Simulation summary

Within DD-RSH-CAM, Mo_i in ordered In0.125Al0.875N in Cm (atomically ordered alloy) (remark: a lower state may be missing; less sure for a partly filled d or f shell; this method missed its lab check) is found to have a (+/0) thermodynamic transition level below the conduction band edge of 0.67 eV.
Within rev-vdW-DF2, the band of the O-H stretch of weakly hydrogen-bonded OH bonded to Si (the higher in wavenumber of 2 such; 2 modes per cell) at the reacting site before the step O-H* + BCl3 → O-BCl2* + HCl on α-cristobalite SiO2(101) surface with 4.9 single silanol groups per nm² (simulation cell of 1.6 nm²) (remark: such values missed their lab check in r2SCAN+rVV10) is found to have a mean harmonic wavenumber weighted by IR intensity of 3622 1/cm.
Within B3LYP-D4/C-PCM, the second intermediate in the aqueous cleavage of the Si-Ge bond of Si(OH)F2-GeH3 (a cluster model of SiGe) by HF2⁻ (3 further explicit waters, etchant at 1 mol/L, associative path; at this point: adduct) is found to have a distance between the central Si and the leaving Ge of 2.452 Å.
Ga_In in bixbyite indium(III) oxide (lowest formation energy configuration for each q) was studied in HSE06 (remark: the supercell may bias an open shell's anisotropy; not checked against measurements), where its min. slope of formation energy vs. (001) biaxial tensile strain across orientational variants of the defect, q = +1, EF = VBM equals 32 meV/%, its biaxial strain coefficient of the defect formation energy ((001) plane, tensile positive), highest value over all orientations, charge state +1, Fermi energy at the valence-band edge equals 113 meV/%, its strain derivative of the defect formation energy for uniaxial stress along [110] (tensile strain positive), charge state +1, EF at the VBM, minimum over defect orientations equals 7 meV/% and its max. dE_f/dε over orientations (uniaxial stress ∥ [110], tensile ε > 0, q = +1, EF = E_VBM) equals 42 meV/%.
Within LAK on r²SCAN geometries, a Zn atom (bonded to 4 O and 1 H; to 4 O without the defect; 1.86 Å from the defect) at interstitial H (charge -1; as H on metal; nearest metals Ga at 1.7 Å, Zn at 1.9 Å, Zn at 2.6 Å, Ga at 3.1 Å and Ga at 3.3 Å) in amorphous In-Ga-Zn-O (In:Ga:Zn = 1:4:1) (remark: such values missed their lab check; a learned potential made the glass; usually not the lowest form at this charge) is found to have a ⁶⁷Zn C_Q of -21.1 MHz.
An O atom (neighbours Zn at 1.89 Å (which has 4 O), Zn at 1.97 Å (4 O), Zn at 2.01 Å (4 O), Zn at 2.06 Å (5 O)) in amorphous gallium-zinc oxide (1:5 Ga:Zn) (defect-free, melt-quenched sample 1, broadened by 1 eV, energy scale aligned to the experimental peak of ZnO) was studied in r²SCAN with half a core hole (remark: such values missed their lab check; a learned potential made the glass), where its photon energy at which the O K-edge absorption cross section first reaches 0.25 Mb equals 531.89 eV, its centroid energy of the O K-edge absorption spectrum between 528 and 548 eV equals 538.88 eV, its position of the 1st of 2 absorption peaks at the O K edge equals 537.0 eV and its position of the 2nd of 2 oxygen K-edge absorption peaks equals 545.9 eV.
The recoil ejection of N from the surface of AlN(0001) with 0.75 ML OH and 0.25 ML H2O on top Al sites (N bonded to 4 Al atoms of the slab and 2.87 Å lower than the highest atom, initial velocity along the outward normal, 1.00 nm² supercell, T = 0 K) was studied in PBEsol on r²SCAN geometries (remark: not checked against measurements), where its vertical dissociation energy for removing a neutral nitrogen atom at fixed geometry equals 11.41 eV.
O vacancy with added F near the amorphous La2O3/amorphous SiO2 interface (distance from interface 1 into the amorphous La2O3: 1.8 Å) was studied in HSE06 (remark: one site in one model; a nearby site is lower; a lower state of another sort isn't counted; includes a wider rearrangement of the stack; not checked against measurements), where its dissociation energy for release of a free F atom, defect charge q = +1 in both initial and final states equals 7.28 eV.
Within r2SCAN, ZnO (P63mc) with Bi on 1.39% of the Zn sites (5.9×10²⁰ cm⁻³) (periodic array of neutral dopants, at the undoped r2SCAN lattice, no spin-orbit coupling) (remark: not checked against measurements) is found to have a Fermi energy above the conduction band edge for jellium doping of the pure host to the same electron density of 0.872 eV.
The Sn_Ge–H_i pair in zinc-blende Si0.5Ge0.5 (an ordered alloy, charge 0, spin 1/2, about C3v symmetry, nucleus: Si with 4 Ge at 2.40 to 2.41 Å and 1 H at 2.53 Å, 5.93 Å from the atom with the most spin, mean of 3 alike) was studied in HSE06 (remark: this charge is never the stable one; sensitive to the k-mesh), where its Voronoi atomic spin population ρ equals 0.022 electrons and its local p-channel spin population (PAW-sphere projection) equals 0.010 electrons.
Within PBEsol ΔSCF on r²SCAN+rVV10 geometries, an N atom (bonded to H, C and Si; one of 2 alike) of intact adsorbed SiH2(NHtBu)2 on uncovered (0001) face of ruthenium (adsorption density 0.63 nm⁻²) (remark: not checked against measurements; at best metastable, as a reacted form is lower) is found to have a core-level N 1s binding-energy shift (relative to N bonded to H, C and Si in gaseous SiH2(NHtBu)2, after adding the adsorbate-free surface's work function) of -0.65 eV.
Within collision-limit rate theory on ωB97M-V//ωB97X-D3(BJ), the gas-phase ligand-exchange reaction BH(CH3)2 + AlH3 → BH2CH3 + AlH2(CH3) (remark: not checked against measurements; no saddle was found, and the real rate may be far lower; the pair may be trapped as a complex) is found to have an upper bound on log10(k∞/cm³ molecule⁻¹ s⁻¹) at 100 °C of -9.8, an upper bound on log10(k∞/cm³ molecule⁻¹ s⁻¹) at 200 °C of -9.6, an upper bound on log10(k∞/cm³ molecule⁻¹ s⁻¹) at 300 °C of -9.4 and an upper bound on log10(k∞/cm³ molecule⁻¹ s⁻¹) at 400 °C of -9.3.
Within r²SCAN+rVV10, Nb single atom + V_S(top) + V_S(bottom), nearest pair, in free-standing 1T-PtS2 monolayer (remark: this method missed its lab check; may not be converged; the empty opening is metastable) is found to have a transition-state energy relative to the isolated atom, for passage through the sheet of -5.45 eV and a relative energy of the pass-through transition state (zero: Nb atom in its bulk) of 1.32 eV.
Within r²SCAN+rVV10, an MFM capacitor at V = 0 (film: Pca21 HfO2 (001), both electrodes: W (110)) (8 cation planes thick, bcc W strained to fit the film, abrupt single-domain model, polarization counted from cubic fluorite, with 1/2 O removed and 1/2 N added for each outermost cation at its top interface, polarized toward the top interface, planes counted from the interface that the polarization points away from) (remark: not checked against measurements) is found to have a cation ⟨q_Bader⟩ in cation layer 1 of 2.43 e, a cation ⟨q_Bader⟩ in cation layer 2 of 2.66 e, a cation ⟨q_Bader⟩ in cation layer 3 of 2.66 e, a cation ⟨q_Bader⟩ in cation layer 4 of 2.66 e, a cation ⟨q_Bader⟩ in cation layer 5 of 2.66 e and a cation ⟨q_Bader⟩ in cation layer 6 of 2.65 e.
Within transition-state theory with Eckart tunneling on r²SCAN-D4//ωB97X-D3(BJ), the gas-phase formation of NbH2Cl3 and HCl from NbHCl4 and H2 by protonolysis (remark: the same calculation in ωB97M-V missed its lab check on rates) is found to have a base-10 logarithm of the limiting high-pressure rate constant k∞ in cm³ molecule⁻¹ s⁻¹ at 100 °C of -29.4, a base-10 logarithm of the limiting high-pressure rate constant k∞ in cm³ molecule⁻¹ s⁻¹ at 200 °C of -25.6, a base-10 logarithm of the limiting high-pressure rate constant k∞ in cm³ molecule⁻¹ s⁻¹ at 300 °C of -23.2 and a base-10 logarithm of the limiting high-pressure rate constant k∞ in cm³ molecule⁻¹ s⁻¹ at 400 °C of -21.5.
Within dielectric-dependent r²SCAN hybrid on r²SCAN geometries, Mo substituting for Si at an undissociated 60° dislocation in Si (silicon) in Fd-3m (Burgers vector 1/2⟨110⟩, line along ⟨110⟩, glide plane (111), core structure: glide set, with a 5/7 ring and its core atoms paired along the line, one defect per 15.4 Å of line) (remark: the same calculation in r2SCAN missed its lab check) is found to have a dislocation binding energy of the defect with charge 0, positive if attractive of 0.91 eV.
The removal of one surface atom as NH3(g) on β-Si3N4(0001) with 6.0 OH and 6.0 NH per nm², after adsorbing 5.3 HF per nm² (1.50 nm² cell) was studied in rev-vdW-DF2//r²SCAN+rVV10 (remark: not checked against measurements; a rebuilt layer, which a real surface needn't reach; an upper bound; the starting surface has a lower form), where its energy required for removal at the least strongly held site found, any ligands being taken from the surface equals 0.60 eV.
An In atom (bonded to 5 O; to 6 O without the defect; 3.16 Å from the defect) at interstitial H (charge -1; as a hydroxyl; nearest metals Ga at 2.7 Å, Zn at 2.7 Å, In at 2.8 Å, In at 3.0 Å and In at 3.2 Å) in amorphous In-Ga-Zn oxide (In:Ga:Zn = 10:1:1) was studied in LAK on r²SCAN geometries (remark: such values missed their lab check, which had only other elements; a learned potential made the glass; it may ionize in a larger cell; metals trap two of the electrons, and in HSE06 such forms are almost never as stable as charge +1; includes a lasting rearrangement of the glass), where its ¹¹⁵In NMR quadrupolar coupling parameter C_Q equals 207 MHz.
Li_Zn in ZnSe (zinc(II) selenide) (lowest formation energy configuration for each q) was studied in DD-r²SCAN (remark: not checked against measurements), where its relaxation volume ΔV_rel of the -1 charge state, Fermi energy at the valence band edge equals -0.9 Å3, its Ω_rel for q = -1 with EF at the conduction-band minimum equals -12.1 Å3, its strain derivative of the defect formation energy, dE_f/dε, for biaxial tension in the (001) plane, q = -1, EF at the VBM equals 3 meV/% and its slope of defect formation energy vs. tensile strain, uniaxial stress along [110], charge -1, Fermi level at the valence band edge equals 2 meV/%.
Within r²SCAN+rVV10, the reaction La* + 3 Cl* + 2 N2H4(g) → La vacancy + LaCl3(N2H4)2(g) at a top La atom (originally bonded to 8 Cl) on (10-10) surface of LaCl3 (cell area 1.96 nm²) (remark: not checked against measurements) is found to have a ΔE_overall per atom removed of 2.31 eV.
Within rev-vdW-DF2, Ir(CH2CHCH2)3 on the (211) surface of iridium precovered with 7.7 NH species per nm² (A = 1.82 nm²) (remark: this method missed its lab check on clean surfaces) is found to have an adsorption energy E_ads (negative = bound) of -1.86 eV and a ΔE_ads relative to the clean surface (positive = weaker adsorption) of 3.66 eV.
Within RPBE on r²SCAN geometries, interstitial potassium diffusion in Ta4N5 in I4/m (remark: not checked against measurements) is found to have an Em (3D) of 5.01 eV and a highest saddle-point energy along the K diffusion path relative to bulk K of 9.66 eV.
Within LAK ΔSCF on r²SCAN geometries, an O atom (of a hydroxyl; neighbours Ga at 1.91 Å (which has 4 O), In at 2.29 Å (6 O), In at 2.52 Å (4 O); H at 0.997 Å; 1.0 Å from the defect) at interstitial H (charge -1; as a hydroxyl; nearest metals Ga at 2.3 Å, Ga at 2.3 Å, Ga at 2.7 Å, In at 2.8 Å and In at 2.9 Å) in amorphous In-Ga-Zn-O (In:Ga:Zn = 2:3:1) (remark: a learned potential made the glass; metals trap two of the electrons, and in HSE06 such forms are almost never as stable as charge +1; without the cell's charged background, about 0.2 eV higher per unit of positive charge) is found to have an oxygen 1s core-level binding energy minus its mean value in the film without defects of 1.92 eV.
one Ga atom on free-standing monolayer 1H-WS2 with two neighbouring empty S columns was studied in rev-vdW-DF2 on r²SCAN+rVV10 geometries (remark: not checked against measurements), where its energy barrier for passing through the monolayer from the landing site equals 2.27 eV.
the gas-phase ion-pair formation e⁻ + VH(NHMe)3 → V(NHMe)3⁺ + H⁻ + e⁻ was studied in ωB97M-V//ωB97X-D3(BJ) (remark: not checked against measurements), where its thermochemical onset at 0 K equals 7.95 eV.
Within r²SCAN+rVV10//rev-vdW-DF2, the CHOH adsorbate on Rh(111) precovered with acetylacetonate (acac) at an areal density of 1.9 nm⁻² (1.57 nm² cell, acac: acetylacetonate) (remark: the same calculation in rev-vdW-DF2 missed its lab check on clean surfaces; the slab's lower magnetic state isn't used; the clean surface's cell may differ in width) is found to have a ΔE_ads relative to the clean surface (positive = weaker adsorption) of -0.13 eV.
A W atom (in C12H30N4W; bonded to 4 N, and to N of the surface) of reacted W(NtBu)2(NMe2)2 (split into C10H24N3W (on N and Ta) and C2H6N (on Ta)) on bare cubic TaN(100), distorted (coverage 0.65 per nm²) was studied in r²SCAN ΔSCF on r²SCAN+rVV10 geometries (remark: not checked against measurements; the thin slab distorts; the surface is metastable, as it has a lower form; the slab is probably too thin, so it may be 0.4 eV off; other products may be lower; less sure for a transition metal in a compound), where its core-level W 4f7/2 binding-energy shift (relative to W bonded to 4 N in gaseous W(NtBu)2(NMe2)2, after adding the adsorbate-free surface's work function) equals -2.33 eV, its initial-state part of the W 4f7/2 shift (relative to W bonded to 4 N in gaseous W(NtBu)2(NMe2)2, after adding the adsorbate-free surface's work function) equals 0.28 eV and its final-state (screening) part of the W 4f7/2 shift (relative to W bonded to 4 N in gaseous W(NtBu)2(NMe2)2, after adding the adsorbate-free surface's work function) equals -2.61 eV.
Within ωB97M-V//ωB97X-D3(BJ), the gas-phase abstraction Rh(EtCp)(chd) + OH → Rh(cyclo[CH2CHCHCHCHCH])(EtCp) + H2O (chd: 1,3-cyclohexadiene) (remark: this method missed its lab check on transition metals' reaction enthalpies) is found to have an enthalpy of reaction at 298 K of -152.6 kJ mol⁻¹, a ΔrG(100 °C, 1 bar) of -158.8 kJ mol⁻¹, a ΔrG(200 °C, 1 bar) of -160.4 kJ mol⁻¹, a ΔrG(300 °C, 1 bar) of -162.1 kJ mol⁻¹ and a ΔrG(400 °C, 1 bar) of -163.6 kJ mol⁻¹.
Within r²SCAN+rVV10, a top Ga atom (originally bonded to 6 F) carrying 2 NMe2 (the surface has 2 F fewer) on six-coordinated surface site of GaF3(01-12) (cell area 2.01 nm²) (remark: a state may be metastable) is found to have a QTAIM charge of the Ga atom of 1.98 e, a total Bader charge of the ligands of -0.75 e, an outward atomic displacement of Ga of 0.13 Å, a length of the shortest bond between Ga and a surface atom of 1.92 Å and a number of surface atoms still bonded to the Ga atom of 4.
Within HISS, an O vacancy near the a-Al2O3/c-In2O3(001) (bixbyite) interface (5.1 Å into the amorphous Al2O3 from interface 2, at a site bonded to 3 Al, Fermi level at the VBM of bixbyite In2O3, against O2 molecules) (remark: one site in one model; not checked against measurements) is found to have a formation energy, charge state +1 of 2.84 eV and a formation energy, charge state 0 of 7.28 eV.
an aluminum dangling bond with three N neighbours plus an added H atom, near the interface of Si3N4 grown on the polar faces of Al0.25Ga0.75N (depth 0.7 Å in Al0.25Ga0.75N from interface 1 between metal-polar (0001) Al0.25Ga0.75N and Si3N4) was studied in r2SCAN (remark: one site in one model; a lower structure may be missing; not checked against measurements), where its binding energy with respect to free atomic hydrogen for a mid-gap Fermi level in Al0.25Ga0.75N (positive means favourable) equals 2.58 eV and its H binding energy Eb (free-atom reference, positive if bound, EF at the Al0.25Ga0.75N CBM) equals 3.65 eV.
Within harmonic transition-state theory on rev-vdW-DF2, the reaction AlI3* → AlI2* + I* on Al/Ir-terminated IrAl(110) precovered with 15.6 Ir per nm² (1.02 nm² cell) (remark: this method missed its lab check on clean surfaces' barriers; a bond is so stretched that an adsorbate may be little more than its pieces; an adsorbed state may be short-lived; it may split as it lands; may be too fast, as any rise to the separated fragments isn't counted) is found to have a log₁₀ of the forward rate constant kf (s⁻¹) at 200 °C of 9.3, a log₁₀ of the forward rate constant kf (s⁻¹) at 300 °C of 9.9 and a log₁₀ of the forward rate constant kf (s⁻¹) at 400 °C of 10.2.